We ran optB88-vdW on Ba4Zr3O10 [I4/mmm] and found that its calculated band gap is 3.15 eV.